Simulation summary

[r2SCAN] SrPd2Bi2 in P-1: lattice constant a = 4.800 Å, lattice constant b = 4.931 Å, lattice constant c = 10.79 Å
[r2SCAN+rVV10] TaNiGe in Pnma, (001) surface, 10.7 Å film: density of states within about 0.2 eV of the Fermi level = 0.675 states/eV per atom
[r2SCAN] Fe4Pt4Ni in I4/mmm: density of states within about 0.2 eV of the Fermi level = 0.838 states/eV per atom, spin polarisation near the Fermi level = -65.46 %, largest spin moment on one atom = 3.129 μB
[r2SCAN] LaNi4Ge2(101) slab in I4/mcm, 13.1 Å thick: work function = 3.56 eV
[HISS] In2GaPSb2(100) slab in I-4m2, 6.6 Å thick (remark: doubtful: it includes the strain energy of another functional's geometry): surface energy = 0.61 J/m²
[r2SCAN+SOC] Sc4ZrPd5(101) slab in P4/mmm, 9.5 Å thick: work function = 3.66 eV
[PBEsol] La2YNi in P4mm, (110) surface, 7.4 Å film: density of states within about 0.2 eV of the Fermi level = 1.422 states/eV per atom
[PBEsol+DMFT] Y3Co2Zn in P4/mmm, (110) surface, 9.4 Å film: largest lasting moment of a d shell in the paramagnet = 0.333 μB, largest instantaneous moment of a d shell = 1.474 μB, mass enhancement of the quasiparticles = 1.282